Simulation summary

## trigonal ScInAlN3 (P3m1, trigonal), -0.5% biaxial strain in the (0001) plane
PET-OMAD-S (machine-learned potential) results
volume: 10.6 Å^3/atom

## cubic K3Bi, +2% uniaxial strain along [110], other dimensions held
r²SCAN results
remark: without LO-TO splitting
highest optical phonon frequency at Γ: 112 cm-1

## hexagonal MoCrS4 (P-6m2, hexagonal), +2.4% biaxial strain in the (0001) plane
r2SCAN+rVV10 results
remark: without LO-TO splitting
highest optical phonon frequency at Γ: 486 cm-1

## rhombohedral ordered Cd0.4Zn0.6Se0.2Te0.8 (R3m, rhombohedral)
PBEsol results
orientationally averaged effective hole mass (harmonic average): 0.212 m₀

## trigonal NiSnS2 (P-3m1, trigonal)
PBEsol results
density of states within about 0.2 eV of the Fermi energy: 0.639 states/eV per atom
mean magnitude of the group velocity on the Fermi surface: 5.081 10⁵ m/s

## cubic MnCrTi2 (Fm-3m, cubic)
MACE-MPA-0 (machine-learned potential) results
remark: without LO-TO splitting
highest optical phonon frequency at Γ: 219 cm-1

## rhombohedral ordered Sn0.3Si0.7 (R3m, rhombohedral), -3% biaxial strain in the (0001) plane
r²SCAN results
remark: doubtful
density of states within about 0.2 eV of the Fermi energy: 0.087 states/eV per atom

## TiMo2 (Fmmm), +2% uniaxial strain along [010]
PET-OMAD-S (machine-learned potential) results
volume: 15.5 Å^3/atom

## monoclinic ordered Ge0.25Si0.75O2 (C2, monoclinic), -1.2% biaxial strain in the (001) plane
PBEsol results
volume: 14.4 Å^3/atom

## orthorhombic ordered PbS0.5Se0.25Te0.25 (Pmm2, orthorhombic), at 2 GPa
rev-vdW-DF2 results
a-axis lattice constant: 4.207 Å
lattice parameter b: 4.459 Å
c-axis lattice parameter: 11.71 Å
volumetric mass density: 8.309 g/cm³
mean nearest-neighbour (NN) spacing: 2.820 Å
minimum distance from Te to its nearest neighbors: 3.042 Å

## tetragonal MnCuZnAl (P4mm, tetragonal)
PET-OMat-S (machine-learned potential) results
remark: without LO-TO splitting
highest optical phonon frequency at Γ: 319 cm-1

## orthorhombic NbWV2Ge8 (Pmmm, orthorhombic)
PBEsol results
formation energy per atom: -0.23 eV/atom

## orthorhombic Fe6Co5Ni (Cmmm, orthorhombic), +1% biaxial strain in the (100) plane
PBE results
longest center-to-vertex distance in the Ni coordination polyhedron: 2.479 Å
(100) out-of-plane strain: -1.243 %

## RePtS2Te2 (Imm2), +1% biaxial strain in the (100) plane
PET-OMat-S (machine-learned potential) results
volume: 24.7 Å^3/atom

## trigonal TiSiC2 (P3m1, trigonal), P3m1 order with 38% unlike pairs
revPBE results
remark: doubtful: it includes the strain energy of another functional's geometry
formation energy per atom: -0.13 eV/atom

## orthorhombic Ho3Mn4Sn4 (Immm, orthorhombic)
PBE results
volume: 21.9 Å^3/atom

## Cd2HgS2Se (P3m1), -0.8% biaxial strain in the (0001) plane
optB86b-vdW results
theoretical E_gap: 0.00 eV

## HfSnS2Se2 (P3m1), -4.5% biaxial strain in the (0001) plane
LDA (VWN) results
theoretical E_gap: 0.00 eV

## rhombohedral SnSi4C3Ge2 (R3m, rhombohedral), at 8 GPa
LDA results
density of states within about 0.2 eV of the Fermi energy: 0.168 states/eV per atom

## rhombohedral LaLuO3 (R-3c, rhombohedral)
MACE-MPA-0 (machine-learned potential) results
remark: without LO-TO splitting
highest optical phonon frequency at Γ: 633 cm-1

## trigonal Ti3Cr3Al2C4 (P3m1, trigonal)
PBE results
theoretical E_gap: 0.00 eV

## monoclinic MgGeO3 (C2/m, monoclinic), +2% biaxial strain in the (001) plane
PBEsol results
remark: doubtful
strain energy Es: 6.694 meV per atom

## GeSiO4 (P-6m2)
PBE results
formation energy per atom: -2.10 eV/atom

## rhombohedral YSc3Ga3N7 (R3m, rhombohedral)
SCAN results
remark: doubtful: it includes the strain energy of another functional's geometry
formation energy per atom: -1.24 eV/atom